Rb₂KTlI₄ (P2/m, monoclinic), -2.4% [100] uniaxial strain | HSE06 | calculated Eg 4.26 eV
thortveitite-type Sc₂Si₂O₇, (001) biaxial strain, ε = +1.2% | HSE06+BSE | binding energy of the lowest Q = 0 exciton 1.167 eV | first bright exciton energy EX 5.719 eV | index of refraction at 589 nm (excitons included) 1.872; vs experiment: unstrained Sc2Si2O7 (C2/m): refractive index = 1.785 (at 589 nm, middle principal value)
Li2CaSiS4 (I-42m) | HISS | calculated minimum direct energy gap 4.211 eV
Zr₂CoSi₂ (C2/m, monoclinic), +0.8% [010] uniaxial strain | HISS | average DOS within approximately ±0.2 eV of the Fermi level 0.404 states/eV per atom | energy relative to the unstrained structure 0.728 meV atom⁻¹ | uniaxial tensile stress (negative in compression) 1.976 GPa
Hf4Si3Ge (Pm) | LDA | average DOS within approximately ±0.4 eV of the Fermi level 0.281 states/eV per atom
Mg₂NaAlTe₄ (I-42m, tetragonal) | PBEsol | directionally averaged hole effective mass (harmonic mean) 0.434 m_e | G_Hill 8.76 GPa | Young's modulus (Voigt–Reuss–Hill average) 24.00 GPa | elastic constant C11 46.61 GPa | elastic constant C12 27.24 GPa
FrCs3Br4 (Cmmm), -2.25% biaxial strain in the (010) plane | PET-MAD-S 1.6+D3(BJ) (machine-learned potential) | volume 46.6 A^3/atom
Li₂ScGaSe₄ (I-4, tetragonal) | vdW-DF3-opt1 | formation enthalpy -1.15 eV/atom